First-principles data

## Ag<sub>3</sub>TcBr<sub>6</sub>Cl<sub>2</sub> (space group C2/m)
r²SCAN+rVV10 results
silver 4d occupation number per atom: 9.8
occupied Ag 4d band center relative to the Fermi level: -2.76 eV
technetium 4d occupation number per atom: 5.3
occupied Tc 4d band center relative to the Fermi level: -3.23 eV
bromine 4p occupation number per atom: 5.3
occupied Br 4p band center relative to the Fermi level: -2.64 eV

## Rh5Ge7 (space group I4mm)
DFT (r2SCAN) results
rhodium 4d occupation number per atom: 8.4
occupied Rh 4d band center relative to the Fermi level: -3.01 eV
germanium 4s occupation number per atom: 1.4
occupied Ge 4s band center relative to the Fermi level: -8.77 eV
germanium 4p occupation number per atom: 2.5
occupied Ge 4p band center relative to the Fermi level: -3.76 eV

## NH<sub>4</sub>GdP<sub>4</sub>O<sub>12</sub> (space group C2/c)
DFT (r2SCAN) results
total magnetic moment per atom: 0.3 μB per atom

## C<sub>14</sub>H<sub>14</sub>IN<sub>3</sub> (space group P-1)
r²SCAN+rVV10 shifted to the HSE06 gap results
calculated energy difference ΔE (absorption onset minus band gap): 0.08 eV
threshold energy for direct absorption of 10 per micrometer: 3.17 eV
linear absorption coefficient (direct transitions, 589 nm): 0.00 per μm
limiting efficiency of a 0.5-micrometre-thick solar cell based on the direct absorption spectrum: 11.9 %

## InHfS<sub>2</sub> (space group R-3m)
DFT (r2SCAN) results
enthalpy of formation: -1.3 eV/atom

## Cu<sub>3</sub>Zn(P<sub>2</sub>O<sub>7</sub>)<sub>2</sub> (space group P2<sub>1</sub>/c)
DFT (r2SCAN) results
b-axis hole effective mass: 50 mₑ

## MnPtSbO<sub>6</sub> (space group Pc)
r²SCAN+U results
calculated change in the smallest direct energy gap per unit volumetric strain: -2.32 eV
d ln M/d ln V: 0.19
bulk modulus: 210 GPa

## ordered SnSe<sub>0.25</sub>S<sub>0.75</sub> (space group Pm)
r²SCAN+rVV10 results
rigidity modulus: 21.2 GPa
Young's modulus: 52.1 GPa
transverse contraction ratio: 0.23
ρ<sub>calc</sub>: 5.34 g/cm³
bulk modulus: 30.2 GPa
universal elastic anisotropy index: 1.7

## K<sub>3</sub>NpO<sub>2</sub>F<sub>5</sub> (space group I4<sub>1</sub>/amd)
r²SCAN+U results
oxygen 2p occupation number per atom: 4.3
barycentre of the filled part of the O 2p band referenced to the valence band edge E<sub>v</sub>: -2.48 eV
fluorine 2p occupation number per atom: 5.6
barycentre of the filled part of the F 2p band referenced to the valence band edge E<sub>v</sub>: -2.38 eV

## SrPt<sub>3</sub>In<sub>3</sub> (space group Pmmn)
DFT (r2SCAN) results
stiffness matrix element C<sub>11</sub>: 143 GPa
stiffness matrix element C<sub>12</sub>: 97.3 GPa
stiffness matrix element C<sub>13</sub>: 89.8 GPa
stiffness matrix element C<sub>22</sub>: 120 GPa
stiffness matrix element C<sub>23</sub>: 79.3 GPa
stiffness matrix element C<sub>33</sub>: 140 GPa

## Mn<sub>2</sub>Pt<sub>9</sub>Cu (space group P4/mmm)
DFT (r2SCAN) results
d ln M/d ln V: 0.49
bulk modulus: 232 GPa

## Ba<sub>3</sub>SrNi (space group Pm-3m)
DFT (r2SCAN) results
shortest Ba–Ni bond length: 3.15 Å
shortest Ba–Sr bond length: 4.45 Å

## V6Rh12Zn (space group R-3)
DFT (r2SCAN) results
shortest V–Rh bond length: 2.49 Å
shortest Rh–Zn bond length: 2.74 Å

## Fr<sub>4</sub>PoSe (space group P4/mmm)
r²SCAN+rVV10 results
V/N: 57 Å³ per atom

## LaYW<sub>2</sub>C<sub>3</sub> (space group Cm)
DFT (r2SCAN) results
reflectivity (450 nm): 40 %
reflectivity (550 nm): 41 %
reflectivity (633 nm): 49 %
reflectivity (650 nm): 51 %

## CaB<sub>5</sub>O<sub>7</sub>F<sub>3</sub> (space group Cmc2<sub>1</sub>)
r²SCAN shifted to the HSE06 gap results
refractive index for 589 nm light polarised parallel to the a-axis: 1.56
refractive index n<sub>b</sub> at 589 nm: 1.50
RI at 589 nm (along c): 1.54

## Er<sub>2</sub>Ti<sub>2</sub>O<sub>5</sub>S<sub>2</sub> (space group I4/mmm)
DFT (r2SCAN) results
electron effective mass: 0.92 mₑ

## Cr4AsP3 (space group Pmm2)
DFT (r2SCAN) results
Cr-3d N(E<sub>F</sub>) per eV per Cr atom: 0.49
As-4s N(E<sub>F</sub>) per eV per As atom: 0.007
As-4p N(E<sub>F</sub>) per eV per As atom: 0.21
P-3p N(E<sub>F</sub>) per eV per P atom: 0.18

## Na<sub>3</sub>PuS<sub>4</sub> (space group P2/c)
DFT (r2SCAN) results
E above hull: 72 meV atom⁻¹
cohesive energy (E<sub>coh</sub>): 3.74 eV/atom
ρ<sub>calc</sub>: 4.04 g/cm³
formation energy E<sub>f</sub> calculated with spin–orbit coupling (SOC): -1.481 eV/atom

## Nd<sub>5</sub>Ge<sub>3</sub>C (space group P6<sub>3</sub>/mcm)
DFT (r2SCAN) results
σ<sub>abs</sub>/V for a small spherical nanoparticle in water at λ = 400–700 nm: 15 μm²/μm³
σ<sub>abs</sub>/V for a small spherical nanoparticle in water at λ = 700–1350 nm: 6.5 μm²/μm³

## BaCeMoN<sub>4</sub> (space group P2<sub>1</sub>/m)
DFT (r2SCAN) results
calculated band-gap energy: 1.3 eV

## MnTeSe4 (space group P2/m)
r²SCAN+rVV10 results
avg. Bader charge (Mn): 1.15 e
avg. Bader charge (Te): 0.89 e
avg. Bader charge (Se): -0.51 e

## Ho<sub>2</sub>Rh<sub>3</sub>Sn<sub>5</sub> (space group Cmc2<sub>1</sub>)
DFT (r2SCAN) results
remark: metallic, and in good metals electrons carry most of the heat
bulk/shear modulus ratio: 2.49
P-wave velocity V<sub>P</sub>: 4.18 km s⁻¹
S-wave velocity V<sub>S</sub>: 2.14 km s⁻¹
average sound velocity: 2.39 km s⁻¹
θ<sub>Debye</sub>: 259 K
minimum lattice contribution to the thermal conductivity: 0.62 W m-1 K-1

## K<sub>2</sub>SrF<sub>6</sub> (space group P-1)
DFT (r2SCAN) results
V/N: 16 Å³ per atom